First-principles data

Nb₃GeB [Cmcm, No. 63] by r²SCAN => interband imaginary permittivity ε″ at 3 eV 17, interband imaginary permittivity ε″ at 5 eV 11
Pd₄SiP [Pnma, No. 62] by r²SCAN => interband imaginary permittivity ε″ at 3 eV 13, interband imaginary permittivity ε″ at 5 eV 7.5
AlAg₅ [P6̄2m, No. 189] by r²SCAN => interband imaginary permittivity ε″ at 0.5 eV 23, interband imaginary permittivity ε″ at 0.75 eV 32, interband imaginary permittivity ε″ at 1 eV 39, interband imaginary permittivity ε″ at 1.25 eV 44, interband imaginary permittivity ε″ at 1.5 eV 28, interband imaginary permittivity ε″ at 2 eV 6.6
Sc₈CN₃S₃ [R3̄m, No. 166] by r²SCAN => interband imaginary permittivity ε″ at 3 eV 4.1, interband imaginary permittivity ε″ at 5 eV 7.3
Ni₁₅NbSi₄ [P4/mmm, No. 123] by r²SCAN => interband imaginary permittivity ε″ at 3 eV 13, interband imaginary permittivity ε″ at 5 eV 8.0
Sr2Ag3GaSn4 [P-4m2] by r²SCAN => interband imaginary permittivity ε″ at 3 eV 15, interband imaginary permittivity ε″ at 5 eV 4.7
Cu₆ZrHf₂ [P6/mmm, No. 191] by r²SCAN => interband imaginary permittivity ε″ at 0.5 eV 59, interband imaginary permittivity ε″ at 0.75 eV 50, interband imaginary permittivity ε″ at 1 eV 43, interband imaginary permittivity ε″ at 1.25 eV 46, interband imaginary permittivity ε″ at 1.5 eV 38, interband imaginary permittivity ε″ at 2 eV 24
MgIn6Ga [P4/mmm] by r²SCAN => interband imaginary permittivity ε″ at 0.5 eV 269, interband imaginary permittivity ε″ at 0.75 eV 132, interband imaginary permittivity ε″ at 1 eV 88, interband imaginary permittivity ε″ at 1.25 eV 57, interband imaginary permittivity ε″ at 1.5 eV 33, interband imaginary permittivity ε″ at 2 eV 14
Sn₂AgGeTe₄ [P2/m, No. 10] by r²SCAN+rVV10 => interband imaginary permittivity ε″ at 0.5 eV 26, interband imaginary permittivity ε″ at 0.75 eV 39, interband imaginary permittivity ε″ at 1 eV 47, interband imaginary permittivity ε″ at 1.25 eV 49, interband imaginary permittivity ε″ at 1.5 eV 49, interband imaginary permittivity ε″ at 2 eV 28
Pd2CuAl [Fm-3m] by r²SCAN => interband imaginary permittivity ε″ at 3 eV 7.6, interband imaginary permittivity ε″ at 5 eV 6.0
Ba6Au5Bi [Immm] by r²SCAN => interband imaginary permittivity ε″ at 0.5 eV 45, interband imaginary permittivity ε″ at 0.75 eV 24, interband imaginary permittivity ε″ at 1 eV 13, interband imaginary permittivity ε″ at 1.25 eV 12, interband imaginary permittivity ε″ at 1.5 eV 15, interband imaginary permittivity ε″ at 2 eV 11
Ga₃Au₄Sr₂Ge [P4̄m2, No. 115] by r²SCAN => interband imaginary permittivity ε″ at 3 eV 5.8, interband imaginary permittivity ε″ at 5 eV 6.5